Within PBEsol+DMFT, Ni substituting for Cu (next to 6 Co and 6 Cu) in Co3Cu4 (space group R-3m) (25% Ni) is found to have a largest lasting moment of a d shell in the paramagnet of 1.010 μB and a largest instantaneous moment of a d shell of 1.672 μB. A gadolinium substitutional on yttrium in Y$_{2}$Fe$_{3}$Si (space group P6$_{3}$/mmc, no. 194) (site fraction 1/12) was studied in PBEsol+DMFT, where its largest lasting moment of a d shell in the paramagnet equals 1.189 μB and its largest instantaneous moment of a d shell equals 2.079 μB. ScCoPt$_{2}$ (space group P4/mmm, no. 123) was studied in PBEsol+DMFT, where its largest lasting moment of a d shell in the paramagnet equals 1.339 μB, its largest instantaneous moment of a d shell equals 1.748 μB and its mass enhancement of the quasiparticles equals 3.740. Ta2RuFe3 (space group P63/mmc) was studied in PBEsol+DMFT, where its largest lasting moment of a d shell in the paramagnet equals 0.712 μB, its largest instantaneous moment of a d shell equals 1.974 μB and its mass enhancement of the quasiparticles equals 1.734. A hafnium substitutional on titanium (site 1 of 2) in Ti$_{3}$V$_{2}$CrC$_{6}$ (space group C2/m, no. 12) (site fraction 1/6) was studied in PBEsol+DMFT, where its largest lasting moment of a d shell in the paramagnet equals 0.551 μB and its largest instantaneous moment of a d shell equals 1.969 μB. The (001) facet of Ta$_{2}$NbO$_{6}$ (space group P4$_{2}$/mnm, no. 136) (13.0 Å thick layer) was studied in PBEsol+DMFT, where its largest lasting moment of a d shell in the paramagnet equals 0.485 μB, its largest instantaneous moment of a d shell equals 1.547 μB and its mass enhancement of the quasiparticles equals 1.257. An iridium substitutional on cobalt (site 7 of 7) in Fe$_{5}$Co$_{7}$ (space group P3m1, no. 156) (14.3% Ir doping) was studied in PBEsol+DMFT (remark: doubtful: the result may owe much to the strain of another method's geometry), where its largest lasting moment of a d shell in the paramagnet equals 1.408 μB. Cu$_{2}$MoTe$_{4}$ (space group P$\bar{4}$2m, no. 111) was studied in PBEsol+DMFT, where its largest lasting moment of a d shell in the paramagnet equals 0.000 μB and its largest instantaneous moment of a d shell equals 1.782 μB. Within PBEsol+DMFT, CoPTe (space group P2$_{1}$/c, no. 14) is found to have a largest lasting moment of a d shell in the paramagnet of 0.000 μB, a largest instantaneous moment of a d shell of 1.319 μB and a mass enhancement of the quasiparticles of 1.146. Within PBEsol+DMFT, a (10-10) film of Nb4V2C3 (about 9 Å thick ({11-20} on the underlying hexagonal axes), with Hf for the outermost Nb) is found to have a largest lasting moment of a d shell in the paramagnet of 0.390 μB, a largest instantaneous moment of a d shell of 1.872 μB and a mass enhancement of the quasiparticles of 1.165. Within PBEsol+DMFT, an iron substitutional on vanadium in B2 VRu (12.5% Fe doping) is found to have a largest lasting moment of a d shell in the paramagnet of 2.705 μB and a largest instantaneous moment of a d shell of 2.897 μB. Mn substituting for Zn (4-fold site) in Zn2TiO4 (space group P4322) (1 in 8) was studied in PBEsol+DMFT, where its largest lasting moment of a d shell in the paramagnet equals 4.802 μB and its largest instantaneous moment of a d shell equals 4.823 μB. A neutral gold monovacancy in Pd$_{2}$AuIn (space group P4/mmm, no. 123) (32-atom supercell) was studied in PBEsol+DMFT, where its largest lasting moment of a d shell in the paramagnet equals 0.012 μB and its largest instantaneous moment of a d shell equals 0.665 μB. Within PBEsol+DMFT, an arsenic substitutional on sulfur (next to 3 Cr and 1 Ni) in Cr$_{4}$NiGaS$_{8}$ (space group I$\bar{4}$m2, no. 119) (site fraction 1/16) is found to have a largest lasting moment of a d shell in the paramagnet of 3.022 μB and a largest instantaneous moment of a d shell of 3.265 μB. Within PBEsol+DMFT, the (001) surface of FeCo6Ni2 (space group Immm) (10.5 Å film) is found to have a largest lasting moment of a d shell in the paramagnet of 2.067 μB and a largest instantaneous moment of a d shell of 2.505 μB. δ-Al$_{3}$Ni$_{2}$ (space group P$\bar{3}$m1, no. 164) was studied in PBEsol+DMFT, where its largest lasting moment of a d shell in the paramagnet equals 0.034 μB and its largest instantaneous moment of a d shell equals 0.937 μB. Within PBEsol+DMFT, Mn$_{2}$Ga$_{5}$ (space group P4/mbm, no. 127) is found to have a largest lasting moment of a d shell in the paramagnet of 2.208 μB and a largest instantaneous moment of a d shell of 2.779 μB. Mo substituting for Ge in half-Heusler TiPtGe (space group F-43m) (12.5% Mo) was studied in PBEsol+DMFT, where its largest lasting moment of a d shell in the paramagnet equals 1.110 μB and its largest instantaneous moment of a d shell equals 2.080 μB. Within PBEsol+DMFT, a ruthenium substitutional on iridium (next to 12 Ir) in Ir$_{7}$Ni (space group Fm$\bar{3}$m, no. 225) (site fraction 1/28) is found to have a largest lasting moment of a d shell in the paramagnet of 0.336 μB and a largest instantaneous moment of a d shell of 1.559 μB. A hafnium substitutional on tantalum in TaRhCo$_{4}$ (space group F$\bar{4}$3m, no. 216) (site fraction 1/4) was studied in PBEsol+DMFT, where its largest lasting moment of a d shell in the paramagnet equals 0.628 μB and its largest instantaneous moment of a d shell equals 1.556 μB. A gallium substitutional on aluminum in MnIr$_{3}$Al$_{2}$ (space group P$\bar{3}$m1, no. 164) (site fraction 1/12) was studied in PBEsol+DMFT, where its largest lasting moment of a d shell in the paramagnet equals 3.719 μB and its largest instantaneous moment of a d shell equals 3.859 μB. Zr$_{3}$NbS$_{8}$ (space group R$\bar{3}$m, no. 166) was studied in PBEsol+DMFT, where its largest lasting moment of a d shell in the paramagnet equals 0.288 μB, its largest instantaneous moment of a d shell equals 1.670 μB and its mass enhancement of the quasiparticles equals 1.123. A gold substitutional on ruthenium in RuFeIrSi (space group F$\bar{4}$3m, no. 216) (12.5% Au doping) was studied in PBEsol+DMFT, where its largest lasting moment of a d shell in the paramagnet equals 2.744 μB and its largest instantaneous moment of a d shell equals 2.906 μB. Sr$_{3}$NbFe$_{2}$O$_{9}$ (space group P$\bar{3}$m1, no. 164) was studied in PBEsol+DMFT, where its largest lasting moment of a d shell in the paramagnet equals 4.203 μB and its largest instantaneous moment of a d shell equals 4.301 μB. Within PBEsol+DMFT, a palladium substitutional on vanadium in scheelite ScVO$_{4}$ (site fraction 1/4) is found to have a largest lasting moment of a d shell in the paramagnet of 0.389 μB and a largest instantaneous moment of a d shell of 1.258 μB. Y$_{2}$TiIrSi$_{2}$ (space group P$\bar{4}$m2, no. 115) was studied in PBEsol+DMFT, where its largest lasting moment of a d shell in the paramagnet equals 0.184 μB, its largest instantaneous moment of a d shell equals 1.592 μB and its mass enhancement of the quasiparticles equals 1.046. Within PBEsol+DMFT, a zinc substitutional on tin in RuSn$_{2}$ (space group I4/mcm, no. 140) (site fraction 1/16) is found to have a largest lasting moment of a d shell in the paramagnet of 0.118 μB and a largest instantaneous moment of a d shell of 1.446 μB. Within PBEsol+DMFT, Ni$_{5}$Sn (space group R32, no. 155) is found to have a largest lasting moment of a d shell in the paramagnet of 0.216 μB and a largest instantaneous moment of a d shell of 1.012 μB. A neutral vanadium monovacancy in VRhSb (space group F$\bar{4}$3m, no. 216) (24-atom supercell) was studied in PBEsol+DMFT, where its largest lasting moment of a d shell in the paramagnet equals 0.719 μB and its largest instantaneous moment of a d shell equals 2.054 μB. MgRuPb$_{2}$O$_{6}$ (space group C2/m, no. 12) was studied in PBEsol+DMFT, where its largest lasting moment of a d shell in the paramagnet equals 1.247 μB and its largest instantaneous moment of a d shell equals 2.009 μB. rhombohedral perovskite LaNiO$_{3}$ was studied in PBEsol+DMFT, where its largest lasting moment of a d shell in the paramagnet equals 0.572 μB and its largest instantaneous moment of a d shell equals 1.355 μB. The (11$\bar{2}$0) facet of FeIr$_{2}$Pd (space group R3m, no. 160) (4.0 Å thick layer) was studied in PBEsol+DMFT, where its largest lasting moment of a d shell in the paramagnet equals 2.615 μB and its largest instantaneous moment of a d shell equals 2.836 μB.